Calculated properties

Within G₀W₀@r²SCAN + r²SCAN relaxation energies, arsenic in an interstitial position in Zn₄SeS₃ in P-43m, cubic (alloy with an ordered atomic arrangement) (remark: a lower state may be missing; the host's gap may be too narrow; not converged with the cell's size; not checked against measurements) is found to have a (+1/0) donor level above the valence band of 1.64 eV and a (0/−1) acceptor level above the valence band of 2.41 eV.
F_i in amorphous InGaZnO₄ with a low mass density of 5.24 g/cm³ (site where it relaxes to a fluoride ion in charge state -1, F coordinated to two In atoms at 2.16 and 2.18 Å, EF at the CBM, relative to ½F₂) was studied in HSE (remark: a learned potential made the glass; not checked against measurements; one site in one model), where its E_f (q = -1) equals -3.34 eV.
one adsorbed Ta atom on an V(110) substrate was studied in r²SCAN+rVV10 (remark: this method missed its lab check on barriers; the slab's magnetism may be an artefact), where its minimum activation energy for surface diffusion by hopping equals 0.223 eV.
the gas-phase dissociation SeMe(tBu) → Se(tBu) + CH3 was studied in B2GP-PLYP-D3(BJ)//ωB97X-D3(BJ) (remark: not checked against measurements), where its bond strength (BDE, 0 K) equals 2.58 eV.
Interstitial gallium (Gaᵢ) diffusion in Ti₂AlN in P6₃/mmc, hexagonal was studied in r²SCAN, where its μ(Ga) at the transition state equals 0 μ_B, its V_rel (saddle point) equals 11.4 Å³, its shortest Ga–Al separation in the transition-state geometry equals 2.30 angstrom and its shortest Ga–Ti separation in the transition-state geometry equals 2.60 angstrom.
An H atom (neighbours Zn at 1.71 Å (which has 3 O), Zn at 1.77 Å (3 O); nearest O at 2.50 and 2.92 Å) at an O vacancy holding two H (charge 0; as two H on metals; the missing O was bonded to 1 Ga and 2 Zn; nearest metals Ga at 1.8 Å, Zn at 2.0 Å, Zn at 2.1 Å, Zn at 2.8 Å and Zn at 3.7 Å) in amorphous Ga-Zn mixed oxide with a molar Ga-to-Zn ratio of 1:1 was studied in r²SCAN (remark: such values missed their lab check, which had only other elements; a learned potential made the glass), where its ²H quadrupole coupling C_Q (eQV_zz/h) equals -0.037 MHz and its quadrupolar asymmetry parameter ηQ equals 0.83.
A C atom (bonded to 3 H and O) of intact adsorbed MeOH on bare zinc-blende ZnS(110) (θ = 0.82 nm⁻²) was studied in r²SCAN+rVV10, where its d_C-H equals 1.09 angstrom, its d_C-O equals 1.44 angstrom and its z coordinate relative to the highest non-hydrogen atom of the slab without adsorbate equals 2.4 angstrom.
Within HSE06 on r²SCAN geometries, α-phase Ga₂O₃ (space group R-3c) with 6.25% of the Ga atoms replaced by Hf (2.6×10²¹ cm⁻³) (neutral dopants in a periodic supercell, undoped r2SCAN lattice parameters, without SOC) (remark: not checked against measurements) is found to have a scattering potential of the dopant for conduction electrons (product of cell volume and r.m.s. matrix element, wave vector change 0.86 Å⁻¹, 1.91 eV from the band edge) of 21 eV Å³.
Within LC-ωPBE-D3(BJ)/SMD//B3LYP-D4, the aqueous Ge–Se oxidation reaction between H₂O₂ and the GeH₂(OH)–SeGeH₃ molecular cluster model of GeSe (3 additional explicit water molecules, 1 M etchant, stepwise oxidation) (remark: this method missed its lab check) is found to have a ΔGRC relative to isolated reactants (T = 25 °C) of 21.3 kJ/mol, a Gibbs energy of the first transition state relative to the separated reactants, Se-O forms, O-O breaks and 2 H transfers, 25 °C of 168.0 kJ/mol, a Gibbs energy of the first intermediate relative to the separated reactants (with the bond whole after the oxidant has split, 25 °C) of -77.5 kJ/mol, a Gibbs energy ΔG at 25 °C of transition state 2 (2 hydrogen transfers) referenced to infinitely separated reactants of -62.9 kJ/mol, a Gibbs energy of the second intermediate relative to the separated reactants (with the bond whole after the oxidant has split, 25 °C) of -94.4 kJ/mol and a Gibbs energy of the third transition state relative to the separated reactants (Ge-O forms, Ge-Se breaks and H transfer, 25 °C) of -77.5 kJ/mol.
Within HSE, a substitutional beryllium impurity at the gallium site adjacent to a substitutional iron impurity at the gallium site in wurtzite GaN in P6₃mc, hexagonal (charge -1, spin 5/2, about C1 symmetry, nucleus: Ga with 4 N at 1.95 Å, 3.17 Å from the atom with the most spin) (remark: the isotropic part lacks core polarization) is found to have a gallium-69 hyperfine parameter along the principal axis of weakest coupling of 5.07 MHz, a ⁶⁹Ga A-tensor eigenvalue of intermediate magnitude of 5.83 MHz and a largest-magnitude principal value of the ⁶⁹Ga hyperfine tensor of 8.29 MHz.
Within optB86b-vdW on r²SCAN geometries, potassium diffusing by the vacancy mechanism in CuAl₂ in I4/mcm, tetragonal (on the Al sublattice, in a pair with one Al vacancy) (remark: not checked against measurements; activation energies built on it missed their lab check) is found to have a migration energy along [001] of 1.88 eV, an Em (3D), upper bound of 1.88 eV and a highest saddle-point energy for solute jumps, relative to the most stable solute–vacancy pair of 1.74 eV.
A Cl atom (in CH3AlClO3; bonded to Al; accepting 2 H bonds from O) of the adsorbed product of the step O-AlMeCl* + O3 → O-AlCl(CH2-OOOH)* (earlier: AlMe2Cl monomer binds at O-H and loses Me as CH4) on hydroxylated α-Al₂O₃(0001) (15.3 bridging OH/nm²) (θ = 0.73 nm⁻²) was studied in HSE06 ΔSCF on r²SCAN+rVV10 geometries (remark: its lab check passed, but had no case like this; the product may have lower forms), where its Cl 2p3/2 core-level binding energy (CLBE, from the surface's pre-adsorption vacuum level, aligned to one measured peak) equals 202.22 eV.
Within r²SCAN, a substitutional silicon impurity at the yttrium site adjacent to a substitutional zirconium impurity at the yttrium site in cubic Y₂O₃ (charge -2, C1 symmetry, atom: the defect's Si, with 2 O as neighbours) is found to have an O-Si-O angle of 106 degrees.
Within PBEsol on HSE06 geometries, interstitial H (charge +1; 4.9 Å into the amorphous Al2O3 from the interface; nearest its centre are H at 0.0 Å, O at 1.0 Å and O at 1.4 Å) in a stack of HfO₂ on Al₂O₃ (both amorphous) (remark: atoms' shifts narrowly missed their lab check; one small model of the interface) is found to have a defect-induced initial-state O 1s binding-energy shift for one atom 3.3 Å from the defect center (2nd highest value among 3 site types at that distance) of 0.29 eV, a change in O 1s binding energy on introducing the defect (initial-state model, single-atom value, highest among 3 kinds of site 3.3 Å from the defect centre) of 0.48 eV, an initial-state O 1s core-level shift (CLS) in binding energy due to the defect for a single atom at 3.5 Å from its centre (lower in value of 2 inequivalent sites there) of 0.33 eV and a defect-induced initial-state O 1s binding-energy shift for one atom 3.5 Å from the defect center (higher-valued of 2 site types at that distance) of 0.47 eV.
Within r²SCAN+rVV10, the etch step (*Ge)SiCl3 + Cl(g) → *Ge• + SiCl4(g) (Cl• breaking the last Si-Ge back bond, from the Si side) on Ge(111) capped by a monolayer of H, one on each topmost Ge (surface area of 1.25 nm² per cell) (remark: not checked against measurements; its electronic state is in doubt) is found to have an energy change on desorption of the gaseous product of 0.26 eV.
Within PBEsol on HSE06 geometries, a substitutional mercury impurity at the germanium site in rutile GeO₂ in P4₂/mnm, tetragonal (charge +1, spin 1/2, about D2h symmetry, nucleus: Ge with 6 O at 1.86 to 1.94 Å, 3.49 Å from the atom with the most spin, mean of 4 alike) is found to have a ⁷³Ge NQCC (eQV_zz/h) of 16.5 MHz and a local spin population from Voronoi analysis of 0.000 electrons.
A surface Zr atom (bonded to 6 O, and to N of the adsorbate; 0.8 Å below the adsorbate-free surface's top heavy atom) beside reacted Ta(NtBu)(NEt2)3 (split into C12H29N3Ta (on O and Zr) and C4H10N (on Zr)) on pristine (-111) facet of m-ZrO₂ (θ = 0.56 nm⁻²) was studied in r²SCAN on r²SCAN+rVV10 geometries (remark: other products may be lower), where its net Bader charge of the zirconium atom in the ground state equals 2.63 e and its final-state Bader charge of Zr, including the core-hole charge equals 2.63 e.
A Ga atom (bonded to 5 O at 1.84 to 2.11 Å) in amorphous In-Ga oxide (In:Ga = 2:1) (defect-free, quenched sample 5) was studied in r²SCAN (remark: such values missed their lab check; a learned potential made the glass), where its ⁷¹Ga quadrupolar coupling constant C_Q equals 17.8 MHz and its quadrupolar asymmetry parameter ηQ equals 0.53.
Within r²SCAN+rVV10, the reaction O-GeCl3* + NH3 → O-GeCl2(NH2)* + HCl (co-reactant's ligand exchange; following O-H* + GeCl4 → O-GeCl3* + HCl; the grafted Ge is bonded to one O of the surface) on α-cristobalite SiO₂(101) with a single-silanol density of 4.9 nm⁻² (in-plane supercell area of 1.63 nm²) (remark: not checked against measurements) is found to have an E_ads before reaction (negative = bound) of -0.90 eV, an overall reaction energy ΔE (isolated reactants → isolated products) of 0.20 eV, a pre-desorption reaction energy E_rxn (vs. separated reactants) of -0.29 eV and an energy required to desorb the gaseous product of 0.49 eV.
the gas-phase dissociative ionization e⁻ + Sc(OH)(OEt)2 → Sc(OH)(OEt)⁺ + OEt + 2 e⁻ was studied in PBE0-D3(BJ)//ωB97X-D3(BJ) (remark: not checked against measurements; a structure keeps a stray imaginary mode), where its minimum energy thermochemically required for the reaction at 0 K equals 10.43 eV.
An O atom (bonded to 3 In; 3.16 Å from the defect) at an O vacancy with one H 3.4 Å away (charge -1; as H on metal; the missing O was bonded to 3 In and 1 Zn; the metals nearest to the vacant site are Zn at 1.6 Å, In at 1.9 Å, In at 1.9 Å, In at 2.8 Å and In at 3.4 Å) in amorphous In-Zn oxide (In:Zn = 1:1) was studied in HSE06 on r²SCAN geometries (remark: such values missed their lab check; a learned potential made the glass; it may ionize in a larger cell; metals trap two of the electrons, and in HSE06 such forms are almost never as stable as charge +1), where its ¹⁷O quadrupolar coupling constant C_Q equals 5.57 MHz.
Within a mean-field microkinetic model on optB88-vdW//rev-vdW-DF2 (worse than guessing on published processes), thermal ALD of Ir on Ir(100) from Ir(MeCp)(chd), then HCOOH (doses: 10 Pa for 2 s then 100 Pa for 10 s, with 5 s purges, chd: 1,3-cyclohexadiene) (remark: this model missed its lab check; the precursor already loosens a ligand as it lands; the model has no sink for the precursor's carbon, so any that stays limits growth; self-limited growth, with solid C favoured) is found to have a net Ir growth per cycle at 300 °C of 0.83 atoms/nm² and a net Ir growth per cycle at 400 °C of 4.1 atoms/nm².
Within optB88-vdW//rev-vdW-DF2, Al(acac)Cl2 adsorbed on Al/Cu-terminated η2-CuAl(001) (axes b < c < a) (acac: acetylacetonate) (remark: the same calculation in rev-vdW-DF2 missed its lab check on binding energies) is found to have a harmonic Gibbs free energy of adsorption at 10 Pa and 200 °C of -1.09 eV, a harmonic Gibbs free energy of adsorption at 10 Pa and 300 °C of -0.78 eV and a harmonic Gibbs free energy of adsorption at 10 Pa and 400 °C of -0.46 eV.
loss of one F atom from adsorbed SiF₂I to the surface, forming SiFI* and F*, on Si-terminated Mo₅Si₃(110) was studied in harmonic transition-state theory on optB88-vdW//rev-vdW-DF2 (remark: the same calculation in rev-vdW-DF2 missed its lab check on barriers), where its log10(k1/s⁻¹), forward step, T = 200 °C equals 6.4, its log10(k1/s⁻¹), forward step, T = 300 °C equals 7.5, its log10(k1/s⁻¹), forward step, T = 400 °C equals 8.3 and its base-10 logarithm of the per-site reverse rate constant in s⁻¹ at 300 °C and unit coverages equals 7.7.
Within rev-vdW-DF2, gaseous In2(C5H9O2)2(C4H9)4 in the saturated vapor over solid In2(C5H9O2)2(C4H9)4 (C5H9O2 has SMILES [O-]CC1CCCO1, C4H9 has SMILES [CH2-]C(C)C) (molecular crystal, space group P-1, 1 formula unit per primitive cell, hypothetical packing copied from the Al analogue) (remark: this method missed its lab check on differences between like compounds; melting and decomposition are ignored; this method overstates metal-organics' vapor pressures, on average over tenfold; this functional's sublimation energies depend on the pseudopotentials) is found to have a molar fraction at a saturation vapour pressure of 1 Torr of 0.97.
gaseous MnBr3 (name: manganese tribromide) was studied in G0W0@ωB97X-D3(BJ)//ωB97X-D3(BJ) (remark: not checked against measurements), where its binding energy of occupied level 7, counted from the highest, with levels of like energy grouped equals 11.5 eV, its binding energy of occupied level 8, counted from the highest, with levels of like energy grouped equals 11.6 eV, its binding energy of occupied level 9, counted from the highest, with levels of like energy grouped equals 11.9 eV, its binding energy of occupied level 10, counted from the highest, with levels of like energy grouped equals 12.1 eV, its binding energy of occupied level 11, counted from the highest, with levels of like energy grouped equals 12.5 eV and its binding energy of occupied level 12, counted from the highest, with levels of like energy grouped equals 12.5 eV.
Within optB88-vdW//rev-vdW-DF2, the splitting of surface-bound NbCl₅ into adsorbed NbCl₄ and one chlorine adatom on the silicon-terminated (10-12) face of NbSi₂ precovered with 16.9 niobium atoms per square nanometer (in-plane cell area 1.53 nm²) (remark: the same calculation in rev-vdW-DF2 missed its lab check on clean surfaces' barriers; the surface itself rearranges; the layer rearranges into a lower form than its reference; an adsorbed state may be short-lived; it may split as it lands; counts from the reactant's rearranged layer; the top may be too high, as its layer is in a higher form than the reactant's; the layer is metastable; only an estimate, as no saddle converged) is found to have an activation energy (Ea) relative to the adsorbed reactant state of 0.18 eV.
Within r²SCAN molecular dynamics, the recoil ejection of N from the surface of clean Cu(110) + 1.4 N/nm² (4.789 eV primary knock-on atom N in the topmost position, 5 N–Cu bonds to the slab, directed along the normal toward vacuum, 0.72 nm² cell, 0 K, one simulation) is found to have a mag. moment on the N (atomic spheres, 6.83 fs) of 0.00 μ_B, a mag. moment on the N (atomic spheres, 14.98 fs) of 0.83 μ_B, a mag. moment on the N (atomic spheres, 26.64 fs) of 1.48 μ_B, a mag. moment on the N (atomic spheres, 40.11 fs) of 1.72 μ_B and a mag. moment on the N (atomic spheres, 62.56 fs) of 1.84 μ_B.
Within HSE06+D3(BJ), a V_O–NH complex near the a-SiO₂/monolayer MoS₂ interface (at a depth of 1.8 Å in amorphous SiO₂ from interface 1) (remark: one site in one model; includes a wider rearrangement of the stack; not checked against measurements) is found to have a binding energy (positive if bound) relative to a free NH radical (Fermi level at the VBM of monolayer MoS2) of 5.92 eV.
a wurtzite Al₀.₆₇Sc₀.₃₃N (0001) film on a Mo(110) bottom contact and under an Al(111) top contact, electrodes shorted (8 cation planes thick, ordered alloy with zigzag chains of the rarer cation, bcc Mo and fcc Al strained to fit the film, abrupt single-domain model, at the bottom electrode) was studied in PBEsol on r²SCAN+rVV10 geometries (remark: the same calculation in r2SCAN+rVV10 missed its lab check; an electrode reconstructed; includes any change in the interface's bonding), where its ferroelectric modulation of the electron barrier height (polarisation away from minus towards the electrode) equals -0.41 eV.
Within ωB97X-D3(BJ), the transition state of the gas-phase silylation Rh(acac)(cod) + SiH2Cl2 → Rh(SiHCl2)(cod) + Hacac (singlet path, step 1 of 2; Hacac: acetylacetone (enol), acac: acetylacetonate, cod: 1,5-cyclooctadiene) is found to have a H-O internuclear distance for the bond formed in going from reactants to products of 2.48 angstrom and a H-O Mayer bond order (bond formed by the reaction) of 0.00.
Within DLPNO-CCSD(T)/CBS//B3LYP-D4 plus ωB97M-V/SMD solvation, oxidation of the Si-Si bond of cluster-model silicon, SiH₃-SiH₃, by H₂O₂ in water (4 additional explicit water molecules, 1 M etchant, stepwise oxidation) (remark: this method missed its lab check) is found to have a ΔGRC relative to isolated reactants (T = 25 °C) of 31.1 kJ/mol, a ΔG(INT) vs. separated reactants (bond intact, 25 °C) of 110.3 kJ/mol, a second transition-state free energy at 25 °C for silicon–oxygen bond formation with hydrogen transfer and cleavage of the Si–Si and O–O bonds, referenced to infinitely separated reactants of 128.4 kJ/mol and a relative free energy of the product complex (PC) at 25 °C, with the sum of the isolated reactants set to zero of -485.1 kJ/mol.